DFT (PBEsol) run on TaRuCoMg in F-43m finished: elastic Debye temperature θD = 427.4 K
DFT (PBEsol) run on GaBiAg2O4 in P-3m1, No. 164 finished: elastic Debye temperature θD = 244.6 K
DFT-LDA run on TlVF6 in R-3m finished: elastic Debye temperature θD = 203.8 K
MACE-MPA-0 (machine-learned potential) run on MnCoRhTa in I-4m2, No. 119 finished: elastic Debye temperature θD = 337.2 K
PET-OMAD-S (machine-learned potential) run on Cd2HgSe2S in Cm finished: elastic Debye temperature θD = 168.5 K
PET-MAD-S 1.6 (machine-learned potential) run on B4NP2As in Pm finished: elastic Debye temperature θD = 769.4 K
DFT (PBEsol) run on IrNiCo2Zr2 in C2/m, No. 12 finished: elastic Debye temperature θD = 422.8 K
DFT (PBEsol) run on CdZn4S2Te3 in R3m finished: elastic Debye temperature θD = 237.0 K
r²SCAN+D3(BJ) run on Sc2AsPSe8 in C2 finished: elastic Debye temperature θD = 225.1 K
DFT (PBEsol) run on CaLiP in P63/mmc, No. 194 finished: elastic Debye temperature θD = 541.7 K
PET-OMat-S (machine-learned potential) run on ordered Ga0.75Al0.25As0.25Sb0.75 in Pmm2, No. 25 finished: elastic Debye temperature θD = 268.8 K
HSE06 hybrid DFT run on ordered MgS0.6Se0.2Te0.2 in Imm2, No. 44 finished: elastic Debye temperature θD = 290.4 K
DFT-LDA run on ZnCsI3 in Cmc21, No. 36 finished: elastic Debye temperature θD = 113.7 K
DFT (PBEsol) run on AlZnSbTe in R3m, No. 160 finished: elastic Debye temperature θD = 251.2 K
DFT (PBEsol) run on MoW2Ta3 in P2/m, No. 10 finished: elastic Debye temperature θD = 302.7 K
HSE06 hybrid DFT run on CdCu2Sr2O2Se2 in I4/mmm, No. 139 finished: elastic Debye temperature θD = 296.2 K
optPBE-vdW run on ordered Cs1.5Rb0.5Se in P-4m2, No. 115 finished: elastic Debye temperature θD = 106.0 K
DFT (PBEsol) run on BeMgSn2As4 in I-4 finished: elastic Debye temperature θD = 281.7 K
r2SCAN meta-GGA run on marcasite-type osmium diantimonide finished: elastic Debye temperature θD = 353.2 K
DFT (PBEsol) run on IrRbS2 in R3m, No. 160 finished: elastic Debye temperature θD = 295.2 K
DFT (PBEsol) run on Zr2O in P-3m1, No. 164 finished: elastic Debye temperature θD = 471.3 K
HSE12 run on NaCsTeBr4Cl2 in C2, No. 5 finished: elastic Debye temperature θD = 97.22 K
PET-OMat-S (machine-learned potential) run on Al6IrAgNi2Pt2 in I4mm, No. 107 finished: elastic Debye temperature θD = 308.8 K
HSE06 hybrid DFT run on Zr2NbCo2 in Immm finished: elastic Debye temperature θD = 318.1 K
MACE-MPA-0+D3(BJ) (machine-learned potential) run on Zr2PbBaO6 in Imm2, No. 44 finished: elastic Debye temperature θD = 402.9 K
DFT (PBEsol) run on ordered Cs0.5K0.5LiTe in P-3m1, No. 164 finished: elastic Debye temperature θD = 180.3 K
DFT (PBEsol) run on V6CN5 in Amm2, No. 38 finished: elastic Debye temperature θD = 870.3 K
DFT (PBEsol) run on WMo2VC4 in Pmm2 finished: elastic Debye temperature θD = 731.1 K
DFT (PBEsol) run on CdLaAg2 in R-3m finished: elastic Debye temperature θD = 184.6 K
DFT-LDA run on AlCdAsS in R3m, No. 160 finished: elastic Debye temperature θD = 303.0 K
SOGGA run on WNb3 in Fm-3m, No. 225 finished: elastic Debye temperature θD = 284.2 K
SevenNet-0 (machine-learned potential) run on ordered SnCdSe0.5Te1.5 in Pm, No. 6 finished: elastic Debye temperature θD = 103.2 K